crystal & symmetry & theory & result & expt. \\
\hline
indium monophosphide & - & r2SCAN & bulk modulus B_0 68 GPa & bulk modulus = 72.5 GPa \\
tetragonal Ni6AlSi & P4/mmm, No. 123 & r2SCAN & elastic shear modulus 113 GPa; E-modulus 290 GPa & - \\